DFT results

| Crystal | Space group | System | Theory | Remark | Result |
|---|---|---|---|---|---|
| Hf2Pd3AlCl2 | I-4m2 | - | PBE+D3(BJ) | - | DOS near E_F (about ±0.2 eV) 0.443 states/eV per atom |
| B1 HfN | - | - | RPBE | - | DOS near E_F (about ±0.2 eV) 0.317 states/eV per atom; Fermi-surface average of v_F 10.51 10⁵ m/s |
| Ba1 Ca3 O1 | Pm3̄m, no. 221 | - | PBEsol | - | DOS near E_F (about ±0.2 eV) 0.670 states/eV per atom; elastic stiffness c11 24.44 GPa; elastic stiffness c12 27.54 GPa; elastic stiffness c44 22.46 GPa |
| Ba1 Mg1 O6 Re1 Sr1 | F4̄3m, no. 216 | -1.5% uniaxial deformation along [001] | PW91 | - | DOS near E_F (about ±0.2 eV) 0.389 states/eV per atom; spin polarization around the Fermi energy 76.55 %; maximum local spin moment 0.653 μB |
| RuCoNiSi6 | I4mm | at 1.5 GPa | TPSS | - | DOS near E_F (about ±0.2 eV) 0.355 states/eV per atom |
| Cu1 Ru1 | R3̄m, no. 166 | - | PBE | - | DOS near E_F (about ±0.2 eV) 1.122 states/eV per atom; Fermi-surface average of v_F 4.001 10⁵ m/s |
| VAl2 | P6/mmm | - | r²SCAN | - | DOS near E_F (about ±0.2 eV) 0.907 states/eV per atom; Fermi-surface average of v_F 2.425 10⁵ m/s |
| As2 Se3 V3 | P6̄2m, no. 189 | +3% shear, axes [0001] and [11̄00] | LDA | not the ground state | DOS near E_F (about ±0.2 eV) 0.827 states/eV per atom; spin polarization around the Fermi energy 41.42 %; maximum local spin moment 1.197 μB |
| Co3 Fe2 Pt1 | Cmmm, no. 65 | -2% uniaxial deformation along [001] | PBEsol | - | DOS near E_F (about ±0.2 eV) 0.842 states/eV per atom; spin polarization around the Fermi energy -64.48 %; maximum local spin moment 2.757 μB; energy difference ΔE with respect to the unstrained lattice 2.810 meV/atom; uniaxial stress σ (positive in tension) -3.643 GPa |
| ZrNbC2 | R-3m | - | LDA | - | DOS near E_F (about ±0.2 eV) 0.302 states/eV per atom |
| Cr3Si-type Nb₃Pt | - | - | SCAN | - | DOS near E_F (about ±0.2 eV) 1.171 states/eV per atom |
| delta′-NbN | P63/mmc | - | LDA | - | DOS near E_F (about ±0.2 eV) 0.201 states/eV per atom; Fermi-surface average of v_F 4.809 10⁵ m/s |